DFT results

formula  space group  case  method  result  measured
In2MgPbNa4Se2S6  P2/m  -  r²SCAN  density 4.30 g/cm³; energy above competing phases 53 meV/atom; cohesive energy 3.32 eV/atom  -
VLa3O7  Pnma  -  r²SCAN  density 6.02 g/cm³; energy above competing phases 47 meV/atom; cohesive energy 6.72 eV/atom  -
Sr6Pb2O  Fm-3m  -  r²SCAN  density 5.34 g/cm³; energy above competing phases 70 meV/atom; cohesive energy 3.23 eV/atom  -
AgBiTe2 (silver bismuth telluride)  R-3m  -  r²SCAN+rVV10  density 8.18 g/cm³; energy above competing phases 13 meV/atom; cohesive energy 2.87 eV/atom; states at Fermi level 0.04 per eV per atom  AgBiTe2 (phase not stated): density 8.14 g/cm³ (X-ray density)
Sc2AsSe  R-3m  -  PBEsol  density 5.12 g/cm³; energy above competing phases 7 meV/atom; states at Fermi level 0.41 per eV per atom  -
L12 YPt3  Pm-3m  -  r²SCAN  density 16.28 g/cm³; energy above competing phases -60 meV/atom; cohesive energy 6.35 eV/atom; states at Fermi level 0.72 per eV per atom  -
HfTe3O8  Ia-3  -  r²SCAN  density 6.25 g/cm³; energy above competing phases -26 meV/atom; cohesive energy 4.77 eV/atom  -
Au4Nb2Ta7C6  P2/m  -  r²SCAN  density 14.56 g/cm³; energy above competing phases 15 meV/atom; cohesive energy 7.24 eV/atom  -
Zn2PbO4  Cmmm  -  r²SCAN+U  density 7.77 g/cm³; energy above competing phases 220 meV/atom  -
Cu26NiGe3  Pm  -  PBEsol  density 9.15 g/cm³; energy above competing phases 36 meV/atom; states at Fermi level 0.31 per eV per atom  -
Ti3CuC2  P63/mmc  no spin  r²SCAN  density 5.32 g/cm³; cohesive energy 6.19 eV/atom  -
Mg3NiV4P16O48  P2  -  r²SCAN+U  density 3.06 g/cm³; energy above competing phases 11 meV/atom  -
GeMo2O6  Pbcn  -  r²SCAN  density 6.46 g/cm³; cohesive energy 5.53 eV/atom  -
Cu31S16  P1  -  r²SCAN  density 5.93 g/cm³; energy above competing phases 30 meV/atom; cohesive energy 3.77 eV/atom; states at Fermi level 0.30 per eV per atom  Cu31S16 (djurleite, P21/c): density 5.73 g/cm³ (X-ray density, powder XRD refinement)
ZrGeAs  P4/nmm  -  r²SCAN  density 6.98 g/cm³; energy above competing phases 73 meV/atom; cohesive energy 4.96 eV/atom; states at Fermi level 0.30 per eV per atom  -
GaCuLaSrO5  Cm  -  r²SCAN  density 5.99 g/cm³; energy above competing phases 10 meV/atom; cohesive energy 5.47 eV/atom  -
L12 ZrPt3  Pm-3m  -  r²SCAN  density 17.27 g/cm³; energy above competing phases 14 meV/atom; cohesive energy 6.77 eV/atom; states at Fermi level 0.11 per eV per atom  -
Tl2Fe4Ti5  Cmmm  -  r²SCAN  density 8.20 g/cm³; energy above competing phases 86 meV/atom; cohesive energy 4.29 eV/atom; states at Fermi level 0.66 per eV per atom  -
GeSbTe  Imm2  -  r²SCAN+rVV10  density 6.25 g/cm³; cohesive energy 3.10 eV/atom  -
WZr15O9N16  P1  -  r²SCAN  density 6.13 g/cm³; cohesive energy 7.10 eV/atom  -
Rb2CrSe3  C2/m  -  r²SCAN+rVV10  density 3.89 g/cm³; energy above competing phases 60 meV/atom; cohesive energy 3.30 eV/atom  -
SnAg4Ge3P4H12I8Br4  P1  -  HSE06  density 3.62 g/cm³; energy above competing phases -1 meV/atom  -
Nb10Si6P  P-31m  spin-unpolarized  r²SCAN  density 6.94 g/cm³; cohesive energy 6.38 eV/atom; states at Fermi level 0.539 per eV per atom  -
FeNi8O9  I4/mmm  -  r²SCAN+U  density 6.67 g/cm³; energy above competing phases 22 meV/atom  -
PbBa25F54  Imm2  -  r²SCAN  density 4.86 g/cm³; energy above competing phases 31 meV/atom; cohesive energy 5.30 eV/atom  -
Ga2InOs  P-421m  -  r²SCAN+rVV10  density 9.58 g/cm³; energy above competing phases -2 meV/atom; cohesive energy 4.53 eV/atom  -
GaMnNi2  Fm-3m  -  r²SCAN  density 8.37 g/cm³; energy above competing phases 12 meV/atom; cohesive energy 4.21 eV/atom; states at Fermi level 0.83 per eV per atom  density 8.09 g/cm³ (L21, powder, X-ray density from cell 5.835 A, X-ray diffraction)
PaB2  P6/mmm  -  r²SCAN  density 11.69 g/cm³; energy above competing phases -125 meV/atom; cohesive energy 6.94 eV/atom; states at Fermi level 0.49 per eV per atom  -
BiKTeO6  P312  -  r²SCAN  density 5.20 g/cm³; cohesive energy 3.71 eV/atom  -
Cu8ThY3  Pmm2  -  r²SCAN  density 7.76 g/cm³; energy above competing phases 3 meV/atom; cohesive energy 4.35 eV/atom; states at Fermi level 0.65 per eV per atom  -
TiSi2N4  P-3m1  -  r²SCAN  density 3.64 g/cm³; energy above competing phases 101 meV/atom; cohesive energy 6.06 eV/atom  -
Hf2Sc3RbN6  P-3m1  -  r²SCAN  density 7.11 g/cm³; energy above competing phases 3 meV/atom; cohesive energy 6.39 eV/atom  -